First-principles data

CsH2SbO4 in #4, (001) plane strained biaxially by -2.25% by mBJ → average electron effective mass 1.02 m₀
hafnium diselenide (HfSe2) in #122 by DFT (PBEsol) (remark: doubtful) → average electron effective mass 1.10 m₀
Ge2Bi2Se5 in Cm by GLLB-SC → average electron effective mass 0.20 m₀
K4BeP2 in #166 by DFT (PBEsol) → average electron effective mass 0.30 m₀